According to rev-vdW-DF2, Zn4Se3 (R-3m) has a heat of formation of -0.25 eV/atom.

According to SevenNet-0 (machine-learned potential), Fe2Te3 (R-3) has an average volume per atom of 20.8 Å³/atom.

According to GW (G0W0@r2SCAN), BeCd6S7 (R3) has a computed minimum vertical band gap of 2.552 eV.

At the WC level, InMo (P4/nmm) (remark: doubtful) shows an average Fermi velocity of 4.930 10⁵ m/s.

According to DFT-PBEsol, Sr2Sb2O2Se3 (C2/m) has a heat of formation of -1.56 eV/atom.

According to HSE06+D3, GaAlSe2 (P-6m2) (-3% (0001) biaxial strain, out-of-plane dimension fixed) has a computed electronic band gap of 2.08 eV.

At the MACE-MPA-0 (machine-learned potential) level, Mg6SnO8 (Fm-3m) shows a frequency of the lowest Γ-point optical mode (negative values denote imaginary frequencies) of 149.7 1/cm.

At the SG4 level, Cu2CdGeSe2Te2 (Fmm2) shows a D(E) averaged from about 0.2 eV below to about 0.2 eV above E_F of 0.069 states/eV per atom.

At the MS-PBEl level, Nb3W5 (Im-3m) (biaxial ε_∥ = -3.6%, (001) plane) shows a D(E) averaged from about 0.2 eV below to about 0.2 eV above E_F of 0.446 states/eV per atom.

At the GW (G0W0@r2SCAN) level, InAl4N2P3 (R3m) shows a computed electronic band gap of 0.92 eV.

At the DFT (r2SCAN) level, V2TiReS8 (Pmm2) shows a magnetic moment of 0.10 Bohr magnetons per atom.

According to LAK, TiMoReS6 (P3m1) (remark: doubtful: it includes the strain energy of another functional's geometry) has a heat of formation of -0.88 eV/atom.

According to DFT (LDA), CoAgSn6 (R-3) has a heat of formation of 0.12 eV/atom.

According to v2-sregTM, CuZnAlO3 (P3m1) has a computed electronic band gap of 0.00 eV.

At the GFN1-xTB (tight binding) level, Rh8Au (I4/mmm) (biaxial ε_∥ = -1%, (001) plane) shows a strain energy per atom of 1.915 meV atom⁻¹ and a mean in-plane stress (negative in compression) of -2.655 GPa.

At the PET-OMat-S (machine-learned potential) level, TaTiMoPd (P4mm) (remark: without LO-TO splitting) shows a highest phonon wavenumber at q = 0 (without LO–TO splitting) of 280 1/cm.